[DFT (PBE)] PdTeSe(11-20) (space group P3m1, no. 156), thickness t = 7.8 Å: mean nearest-neighbour distance = 2.585 Å, slab thickness between the outermost nuclei = 6.381 Å, minimum nearest-neighbour distance = 2.549 Å
[DFT-LDA] SiO2 (space group P1, no. 1), germanium replacing silicon (GeSi) (site 2 of 4), 1 in every 8 substituted (remark: doubtful: it includes the strain energy of another functional's geometry): substitutional energy = 3.53 eV
[DFT (PBEsol)] BAs, sheet: length of lattice vector a = 3.362 Å, out-of-plane distance between the outermost atoms = 0.000 Å
[DFT (PBE)] Gd4LuSc3O12 (space group P-1, no. 2): E_f = -3.47 eV/atom
[DFT (PBE)] NiAs-type CrSb(11-20) (space group P63/mmc, no. 194), thickness t = 8.0 Å: work function Φ = 4.59 eV
[HSE06@PBE] W2MoS4Se2 (space group Cm, no. 8), neutral selenium on the sulfur site (SeS) (site 1 of 4), 27 atoms/cell: theoretical max. energy gap near EF = 1.228 eV, theoretical HOMO-LUMO energy gap ΔEHL = 1.228 eV
[BLYP] WSBr (space group F-43m, no. 216), rhenium replacing tungsten (ReW), 1 in every 8 substituted (remark: doubtful: it includes the strain energy of another functional's geometry): substitutional energy = 1.09 eV
[DFT (PBEsol)] Li6CdBr8 (space group Fm-3m, no. 225): orientationally averaged electronic relative permittivity εr,∞ = 3.728
[HSE06 hybrid DFT] In2NP(110) (space group Pmc21, no. 26), thickness t = 16.6 Å: theoretical VBM–CBM gap = 1.03 eV
[vdW-DF] clinopyroxene MgGeO3 (space group C2/c), (001) surface, 5.1 Å film: CBM depth below vacuum = 3.70 eV
[DFT (PBEsol)] Hf2SSe2Te, Nb substituting for Hf (next to 2 S, 2 Se and 2 Te) in a sheet, 25% Nb: electronic density of states near the Fermi level (within about 0.4 eV) = 0.353 states/eV per atom
[DFT-LDA] TaFe (space group Pm-3m): electronic density of states near the Fermi level (within about 0.4 eV) = 0.792 states/eV per atom, spin polarisation of the electronic states near the Fermi level = 54.36 %, largest local spin magnetic moment μ_spin = 1.142 μ_B